{"compound": "tetragonal La2ScMgO", "space_group": "#123", "method": "r2SCAN", "first-neighbor distance r(Sc–O) [Å]": 2.09, "first-neighbor distance r(La–O) [Å]": 2.70, "first-neighbor distance r(La–Mg) [Å]": 3.41}